Simulation summary

Q: What does PBEsol give for a 2D form of Sb₃InGa₂Se₆Te₃ (remark: doubtful: the cell and its end members may not have kept one structure)?
A: The mixing energy relative to isostructural SbGaSe₂Te and SbInSe₂Te sheets is -1.296 meV per atom.